An O atom (neighbours Ga at 1.85 Å (which has 4 O), Zn at 1.89 Å (4 O), In at 2.05 Å (5 O); 3.82 Å from the defect) at an O vacancy (charge +2; the missing O was bonded to 1 In and 2 Ga; nearest metals Ga at 1.7 Å, Ga at 2.1 Å, In at 2.8 Å, Zn at 3.0 Å and Ga at 3.4 Å) in a-InGaZnO (In:Ga:Zn = 1:4:1) was studied in r2SCAN with half a core hole (remark: such values missed their lab check; a learned potential made the glass), where its oxygen K-edge absorption threshold shift ΔE relative to the same atom in the absence of the defect equals -0.86 eV and its change in oxygen K-edge X-ray absorption centroid energy from that of the same atom without the defect equals 0.09 eV.